First-principles data

[PBEsol ΔSCF on HSE06 geometries] SiO2/Si(110) stack, Si atom (bonded to 1 H at 1.65 Å and 4 Si at 2.34 to 2.53 Å; bonded to the added H; 4.5 Å into the Si from the interface) at interstitial H (charge -1; 4.5 Å into the Si from the interface) in a stack (remark: atoms' shifts narrowly missed their lab check; one small model of the interface; the frozen core made Si's shifts 12% too large in test molecules): ΔEB(Si 2p) referenced to the mean EB inside the Si without the defect = -0.35 eV, Si 2p core-level shift in the initial-state approximation, relative to the average for atoms inside the silicon in the absence of the defect = -0.38 eV, screening contribution to the Si 2p binding-energy shift with respect to the average inside the silicon without the defect = 0.03 eV
[PBEsol ΔSCF on r²SCAN geometries] 4H-SiC, Ga-for-Si substitution, 4H polytype, charge -1, on the Si site with 4 C at 1.89 to 1.90 Å, atom: Si with 4 C at 1.84 to 1.90 Å, 3.1 Å from the defect (remark: such values missed their lab check; the frozen core may make Si's shifts 10 to 20% too large): Si 2p XPS chemical shift vs. the equivalent site in the defect-free crystal = -0.50 eV, Si 2p core-level shift with respect to the site-averaged pristine bulk value = -0.48 eV
[r²SCAN ΔSCF on HSE06 geometries] HfO2/SiO2 on a (110)-oriented silicon substrate, Si atom (bonded to 4 Si at 2.35 to 2.36 Å; 6.4 Å into the Si from the Si/SiO2 interface at the channel's upper face) in a stack (remark: atoms' shifts narrowly missed their lab check; one small model of the interface; the frozen core made Si's shifts 12% too large in test molecules): Si 2p BE shift (reference: mean Si⁰ peak position inside the Si layer) = 0.00 eV
[PBEsol ΔSCF on r²SCAN geometries] diamond cubic Si, complex formed by a Zn substitutional and an interstitial O atom, charge 0, atom: Si with 1 O at 1.73 Å and 3 Si at 2.33 to 2.48 Å, 1.7 Å from the defect (remark: such values missed their lab check; one k-point can split like atoms by about 0.3 eV; the frozen core may make Si's shifts 10 to 20% too large): Si 2p XPS chemical shift relative to the defect-free host = 1.09 eV
[PBEsol ΔSCF on r²SCAN geometries] bixbyite In2O3, complex formed by an Al-for-In substitution and a Si-for-In substitution, charge +1, on the In site with 6 O at 2.18 Å and the In site with 6 O at 2.13 to 2.23 Å, atom: Si with 4 O at 1.66 to 1.69 Å, part of the defect (remark: such values missed their lab check; the frozen core may make Si's shifts 10 to 20% too large): Si 2p core-level binding energy shift relative to substitutional Si on the In site in charge state +1 = -0.56 eV
[HSE06 ΔSCF on r²SCAN geometries] alpha-quartz SiO2 (P3_221), Bi-for-Si substitution, charge +1, atom: Si with 4 O at 1.60 to 1.67 Å, 3.3 Å from the defect (remark: such values missed their lab check; the frozen core may make Si's shifts 10 to 20% too large): Si 2p XPS chemical shift relative to the defect-free host = 0.91 eV
[PBEsol ΔSCF on HSE06 geometries] SiO2 on (110)-oriented Si0.75Ge0.25 strained to match the silicon lattice, Si atom (bonded to 4 O at 1.60 to 1.63 Å; 5.0 Å into the amorphous SiO2 from the interface) in a stack (remark: atoms' shifts narrowly missed their lab check; one small model of the interface; the frozen core made Si's shifts 12% too large in test molecules; includes this model's interface dipole): EB − ⟨EB⟩ for Si 2p (average taken inside the Si0.75Ge0.25) = 3.80 eV, Si 2p core-level shift in the initial-state approximation, referenced to the mean line inside the Si0.75Ge0.25 = 1.40 eV, final-state (relaxation) component of the Si 2p chemical shift referenced to the mean peak position inside the Si0.75Ge0.25 = 2.40 eV
[r²SCAN ΔSCF on HSE06 geometries] SiO2 on (001)-oriented Si0.5Ge0.5 strained to match the silicon lattice, Si atom (bonded to 4 O at 1.59 to 1.61 Å; 6.1 Å into the amorphous SiO2 from the interface) in a stack (remark: atoms' shifts narrowly missed their lab check; one small model of the interface; the alloy is an ordered stand-in; the frozen core made Si's shifts 12% too large in test molecules; includes this model's interface dipole): EB − ⟨EB⟩ for Si 2p (average taken inside the Si0.5Ge0.5) = 4.17 eV
[HSE06 ΔSCF] model 2 of the amorphous SiO2/amorphous InGaZnO4 heterostructure, Si atom (bonded to 4 O at 1.56 to 1.88 Å; 2.9 Å from the defect's centre; 4.9 Å into the amorphous SiO2 from the interface) at an O vacancy (charge +2; 4.4 Å into the amorphous SiO2 from the interface) in a stack (remark: atoms' shifts narrowly missed their lab check; one small model of the interface; not converged with the cell's size; the frozen core made Si's shifts 12% too large in test molecules): core-level shift (CLS) of Si 2p from its mean binding energy inside the pristine (defect-free) amorphous SiO2 = 2.33 eV
[PBEsol ΔSCF on HSE06 geometries] SiO2/Si3N4 interface, Si atom (bonded to 3 N at 1.80 to 2.12 Å; 3.4 Å from the defect's centre; 6.3 Å into the amorphous Si3N4 from the interface) at an N vacancy (charge -2; spin moment 1 μB; 4.6 Å into the amorphous Si3N4 from the interface) in a stack (remark: atoms' shifts narrowly missed their lab check; one small model of the interface; the mean of any spin-split line; atoms move off their sites; the frozen core made Si's shifts 12% too large in test molecules): core-level shift (CLS) of Si 2p from its mean binding energy inside the pristine (defect-free) amorphous Si3N4 = -2.34 eV
[PBEsol ΔSCF on HSE06 geometries] amorphous HfO2 film on amorphous SiO2, Si atom (bonded to 3 O at 1.63 to 1.71 Å and 1 Ti at 2.67 Å; bonded to the added Ti; 1.3 Å into the amorphous SiO2 from the interface) at Ti on Hf's site (charge -3; spin moment 1 μB; at the interface) in a stack (remark: atoms' shifts narrowly missed their lab check; one small model of the interface; the mean of any spin-split line; includes a wider rearrangement of the stack; atoms move off their sites; the frozen core made Si's shifts 12% too large in test molecules): ΔBE (Si 2p, same atom, with defect minus without) = -1.65 eV
[HSE06 ΔSCF] SiO2 on the (0001) and (000-1) surfaces of 4H-SiC, Si atom (bonded to 4 C at 1.84 to 1.92 Å; bonded to the added C; 3.2 Å into the 4H-SiC from the interface at the Si face (0001) of 4H-SiC) at interstitial C (charge +1; spin moment 1 μB; 4.3 Å into the 4H-SiC from the interface at the Si face (0001) of 4H-SiC) in a stack (remark: atoms' shifts narrowly missed their lab check; one small model of the interface; the mean of any spin-split line; the frozen core made Si's shifts 12% too large in test molecules): Si 2p CLS vs. the mean BE inside defect-free 4H-SiC = 0.98 eV